Task: estimate the optB88-vdW result for NbAg$_3$Au in Cm (remark: doubtful: it includes the strain energy of another functional's geometry).
Answer: energy of mixing from NbAu4 and NbAg4 in the I4/m structure -40.41 meV/atom